First-principles data

crystal; symmetry; theory; result
C₁₂H₁₂Cu₃N₈; P1̄; r2SCAN+rVV10; "second-order elastic constant C11 24.2 GPa; second-order elastic constant C12 11.8 GPa; second-order elastic constant C13 30.3 GPa; second-order elastic constant C22 20.8 GPa; second-order elastic constant C23 13.4 GPa; second-order elastic constant C33 120 GPa"
La₂MgIr₃P₄; P4̄m2; r2SCAN meta-GGA; "Fermi-level density of states g(EF) in the presence of SOC 0.33 per eV per atom; E_coh (SOC) 5.32 eV per atom"
NaPbVCl₆; P312; r2SCAN+U+rVV10 shifted to the HSE06 gap; "refractive index n (λ → ∞) 1.90; ε∞ 3.63; optical constant n at 589 nm 1.97; zero-frequency electronic birefringence Δn(0) 0.002; 589 nm birefringence 0.004; Vd 18"
V2WP3; Pmc21; r2SCAN meta-GGA; "second-order elastic constant C44 98.9 GPa; second-order elastic constant C55 178 GPa; second-order elastic constant C66 118 GPa"